Calculated properties

L10 IrV [P4/mmm] by vdW-DF3-opt1 -> density of states N(E) averaged over approximately EF ± 0.4 eV 1.074 states/eV per atom
Hf3Zr2S9Se [P3m1], neutral Zr vacancy (site 1 of 2), 45-atom cell, from the pure elements by rVV10 -> formation energy E_f 7.0 eV
TiZrSe4 [P2/m], N at the Se position (next to 2 Ti and 1 Zr), 1 in every 16 substituted by rVV10 -> substitution energy E_sub 0.4 eV
Al5Co2RhRu2 [Pm] by WC (remark: doubtful: it includes the strain energy of another functional's geometry) -> formation energy from the elements -0.7 eV/atom
(11-20) BiSnIn surface [P3m1], film thickness 5.1 Å by r²SCAN (remark: doubtful) -> work function φ 3.8 eV
(010) Sr6SeTe5 surface [C2/m], film thickness 6.9 Å by GGA-PBEsol -> surface energy per unit area 0.7 J m-2
PtSbTe [P213] by r2SCAN+SOC -> density of states N(E) averaged over approximately EF ± 0.4 eV 0.463 states/eV per atom
Nb2Sr2BaO8 [R3m] by r²SCAN -> mass density 4.882 g/cm3, avg. NN distance rNN 1.997 Å, unit cell dimension a 5.986 Å, length of lattice vector c 20.59 Å, Ba–neighbour distance averaged over the 4 closest atoms 2.593 Å, Sr–neighbour distance averaged over the 4 closest atoms 2.601 Å
(110) Ni3Sc2Y surface [P4/mmm], film thickness 6.8 Å by optPBE-vdW (remark: doubtful: it includes the strain energy of another functional's geometry) -> surface energy per unit area 1.3 J m-2
Y5Ga2Sn [Fmmm], Sb substituting for Sn, 1 in 4 by r²SCAN -> substitution energy E_sub -0.6 eV
Al2Fe2La2C [C2/m], Lu at the La position, 1 in every 8 substituted by GGA-PBEsol -> substitution energy E_sub 0.0 eV
Ac2NOCl [P3m1] by r²SCAN -> calculated maximum gap around the Fermi energy 2.092 eV, calculated ε(lowest unoccupied) − ε(highest occupied) 2.092 eV
(11-20) NiCo2Ir surface [P-6m2], film thickness 7.8 Å by HSE03 -> calculated band gap 0.0 eV
AuCo2Hf5 [I4/mcm], Cu at the Au position, 1 in every 4 substituted by r²SCAN -> substitution energy E_sub 1.1 eV
Bi2ZnF12, neutral Bi vacancy in a sheet, supercell of 30 atoms by r²SCAN -> ionization energy 10.0 eV
GaS [R-3m], Be substituting for S, 1 in 14 by rVV10 -> substitution energy E_sub 4.1 eV
MgPt4PdSb [P4/mmm], neutral Pd-on-Mg antisite, 28-atom cell by r²SCAN -> mean outward relaxation of the nearest neighbours around the defect -0.010 Å, largest atomic shift in the host crystal 0.015 Å
Ca2PdIn [P4/mmm], neutral Ca-on-Pd antisite, 32-atom cell, from the pure elements by HSE (remark: doubtful: it includes the strain energy of another functional's geometry) -> formation energy E_f 2.6 eV
W3Nb3Ta [Cmcm] by PET-MAD-S 1.6 (machine-learned potential) -> speed of sound (shear waves, polycrystal) 2.055 km/s, Debye temperature from elastic constants 266.1 K
AuK3Se2 [R-3c], neutral native Se interstitial, supercell of 24 atoms by HSE -> largest atomic shift in the host crystal 0.766 Å
Ag4Au5 [I4/mmm], Hg at the Au position (next to 4 Ag and 8 Au), 1 in every 15 substituted by HSE -> density of states N(E) averaged over approximately EF ± 0.4 eV 0.270 states/eV per atom
AgNi3C [Pm-3m] by optPBE-vdW -> mean atomic volume 11 Å3/atom
Ba2HgSbBi [Cmc21], (100) surface, 7.4 Å film by r²SCAN -> E_vac − E_CBM 2.8 eV
Ag3Au3Mg2 [Immm] by HSE -> density of states N(E) averaged over approximately EF ± 0.2 eV 0.251 states/eV per atom